DFT results

According to DFT-r2SCAN, Ba2Fe4S3Se3 (Amm2) (+1.5% shear strain between [010] and [001]) (remark: doubtful) has a density of states N(E) averaged over approximately E_F ± 0.4 eV of 0.535 states/eV per atom.